Computed values

Compound	Space group	System	Method	Remark	Result
interstitial In in a-SiCN:H with 39 at.% H	-	+1 charge state, Fermi level at the middle of the gap, averaged over supercells using the most stable site in each	PBEsol on r2SCAN geometries	not checked against measurements; the glass is a bond-switching model; the glass settled further in some cells	solution energy referenced to bulk In 1.39 eV; formation energy with μ_In set to the energy of an isolated In atom -1.33 eV
AuAl$_2$	Fm$\bar{3}$m, no. 225	F bound to the Al vacancy, fluorine uptake from gaseous F$_2$ at a site bordered by 1 Al, counting the cost of creating the vacancy by moving one Al to its elemental phase	RPBE on rescaled r2SCAN geometries	not checked against measurements; it has a very soft mode at the vacancy, so its vibrations are rough	ZPE-corrected solution energy (ZPE from r2SCAN) -0.79 eV